{"compound": "ordered CdS0.5Se0.5", "space_group": "No. 160", "system": "biaxially strained by +2% in the (0001) plane", "method": "PET-OMAD-S (machine-learned potential)", "strain-induced change in total energy [meV/atom]": 5.752, "mean in-plane normal stress in the tension-positive convention [GPa]": 1.740}
{"compound": "WHfO5", "space_group": "No. 31", "system": "biaxially strained by -1% in the (100) plane", "method": "PBE", "strain-induced change in total energy [meV/atom]": 3.109, "mean in-plane normal stress in the tension-positive convention [GPa]": -3.219}
{"compound": "CuAu-ordered Ga0.5Al0.5N", "system": "[001] axis strained uniaxially by -1%", "method": "revPBE+D3(BJ)", "strain-induced change in total energy [meV/atom]": 0.558, "longitudinal stress in uniaxial tension (+) or compression (−) [GPa]": -1.613}
{"compound": "Mg2AsI", "space_group": "P3m1", "system": "-2.25% biaxial strain in the (10-10) plane", "method": "PBEsol", "strain-induced change in total energy [meV/atom]": 8.474, "mean in-plane normal stress in the tension-positive convention [GPa]": -2.274}
{"compound": "ordered Cd0.5Hg0.5BeS2", "space_group": "No. 156", "system": "[0001] axis strained uniaxially by -0.75%", "method": "PBE+rVV10L", "strain-induced change in total energy [meV/atom]": 0.481, "longitudinal stress in uniaxial tension (+) or compression (−) [GPa]": -0.969}
{"compound": "TiNb2CN2", "space_group": "I4mm", "system": "-0.8% uniaxial strain along [001]", "method": "PET-OMat-S (machine-learned potential)", "strain-induced change in total energy [meV/atom]": 1.026, "longitudinal stress in uniaxial tension (+) or compression (−) [GPa]": -3.839}
{"compound": "NiPd3Co2Fe2", "space_group": "No. 10", "system": "(001)-plane biaxial strain: +1.6%, cell clamped out of plane", "method": "EAM (force field)", "strain-induced change in total energy [meV/atom]": 7.788, "mean in-plane normal stress in the tension-positive convention [GPa]": 5.896}
{"compound": "Al2NP", "space_group": "No. 160", "system": "biaxially strained by -0.75% in the (0001) plane", "method": "revPBE", "strain-induced change in total energy [meV/atom]": 1.257, "mean in-plane normal stress in the tension-positive convention [GPa]": -1.731}